Simulation summary

Crystal	Space group	Method	Result
TlBa2TaO6	Fm-3m	HSE06	theoretical smallest valence-to-conduction band separation at the same k-point 4.17 eV; bandgap calculated with spin–orbit coupling (SOC) 3.85 eV
MgBe3Te4	#121	HSE06	theoretical smallest valence-to-conduction band separation at the same k-point 2.73 eV
SrLaInS4	#62	r2SCAN	theoretical smallest valence-to-conduction band separation at the same k-point 2.18 eV; bandgap calculated with spin–orbit coupling (SOC) 2.17 eV
SrZnSe2	#62	HSE06	theoretical smallest valence-to-conduction band separation at the same k-point 2.57 eV; bandgap calculated with spin–orbit coupling (SOC) 2.49 eV